DFT (r2SCAN) gives the (105) facet of LaNi2Si2 [I4/mmm] (spin-unpolarized) a surface energy γ of 1.39 J/m².